Simulation summary

BaCuCdF7 (P21/c) was studied in r2SCAN+U, where its rigidity modulus equals 24 GPa and its Young's modulus of elasticity equals 64 GPa.

Within DFT-r2SCAN, CoFeY (No. 74) is found to have a rigidity modulus of 49 GPa and a Young's modulus of elasticity of 126 GPa.

Within DFT-r2SCAN, YPdIn (P-62m) is found to have a rigidity modulus of 32 GPa and a Young's modulus of elasticity of 86 GPa.

Within DFT-r2SCAN, GaBa₂GeN (No. 11) is found to have a rigidity modulus of 25 GPa and a Young's modulus of elasticity of 64 GPa.